{"formula": "Gd2CI2", "sg": "P-3m1", "xc": "r²SCAN+rVV10", "magnetization M [μ_B/atom]": 0.0}
{"formula": "La2NiPd3Sn4", "sg": "P-4m2", "xc": "r2SCAN", "Ni–Sn nearest-neighbor distance [Å]": 2.61, "Pd–Sn nearest-neighbor distance [Å]": 2.61, "La–Ni nearest-neighbor distance [Å]": 3.43}
{"formula": "C21H14N2O3", "sg": "P21", "xc": "r²SCAN+rVV10 shifted to the HSE06 gap", "real part of the refractive index at 589 nm with the electric field 10° off the a axis": 1.78, "refractive index at 589 nm for light polarized along b": 1.95, "n (λ = 589 nm, E nearly ⊥ ab)": 2.08}
{"formula": "tetragonal Mg2PdPt6", "sg": "P42/mnm", "xc": "r2SCAN", "bulk resistivity times mean free path along the axis where the product is largest [×10⁻¹⁶ Ω m²]": 21.0}
{"formula": "trigonal Br8Ga2InRb", "sg": "P-3", "xc": "HSE06", "calculated smallest direct gap [eV]": 3.60, "calculated band-gap energy (incl. SOC) [eV]": 3.58}
{"formula": "rhombohedral BiMg2O6Sb", "sg": "R3", "xc": "r2SCAN", "C11 [GPa]": 251, "C12 [GPa]": 107, "C13 [GPa]": 81.0, "C33 [GPa]": 192, "C44 [GPa]": 68.7, "C14 [GPa]": 5.5}
{"formula": "Rb2PbGe2S6", "sg": "C2/c", "xc": "r²SCAN+rVV10", "volume per atom [Å³/atom]": 28}
{"formula": "monoclinic C9H10O2", "sg": "P21", "xc": "r2SCAN", "Eg (r2SCAN, no SOC) [eV]": 4.34}
{"formula": "triclinic Nb2O11Sr6", "sg": "P1", "xc": "r2SCAN", "hull distance [meV atom⁻¹]": 0.0, "cohesive energy [eV/atom]": 6.03, "calculated density [g/cm3]": 5.03}
{"formula": "FeIr5", "sg": "P2/m", "xc": "r2SCAN", "heat of formation [eV/atom]": -0.1}
{"formula": "monoclinic Al7Au4Sc3", "sg": "C2/m", "xc": "r2SCAN", "interband ε2 at 0.5 eV": 66, "interband ε2 at 0.75 eV": 52, "interband ε2 at 1 eV": 44, "interband ε2 at 1.25 eV": 35, "interband ε2 at 1.5 eV": 29, "interband ε2 at 2 eV": 20}
{"formula": "Y3Se2S2", "sg": "C2/m", "xc": "r²SCAN+rVV10", "ħω_p (intraband, unscreened) [eV]": 3.21, "minimum unscreened plasma energy over polarizations [eV]": 2.87, "ħω of the lowest plasmon [eV]": 1.52, "energy width of the transparent range above the plasmon [eV]": 1.58, "total solar absorptance of an opaque surface [%]": 69, "light transmittance τv of a 10 nm layer [%]": 90}
{"formula": "monoclinic Br2IRbZn", "sg": "P21/m", "xc": "r²SCAN+rVV10 shifted to the HSE06 gap", "long-wavelength refractive index": 1.80, "ε_inf": 3.25, "index of refraction at 589 nm": 1.84, "Δn (long-wavelength limit)": 0.088, "refractive-index anisotropy at 589 nm": 0.100, "Abbe number (νd)": 27}
{"formula": "orthorhombic Co6MoNb", "sg": "Pmm2", "xc": "r2SCAN", "4d-projected local density of states at the Fermi level per eV per niobium atom": 0.40, "4d-projected local density of states at the Fermi level per eV per molybdenum atom": 0.54, "3d-projected local density of states at the Fermi level per eV per cobalt atom": 0.48}
{"formula": "InSbCl6", "sg": "P3", "xc": "r²SCAN+rVV10 shifted to the HSE06 gap", "ordinary refractive index at 589 nm": 2.11, "refractive index along the c axis at 589 nm": 2.05}
{"formula": "tetragonal Ni3Pd5", "sg": "P4/mmm", "xc": "r2SCAN", "Bader partial charge averaged over Ni sites [e]": 0.32, "Bader partial charge averaged over Pd sites [e]": -0.19}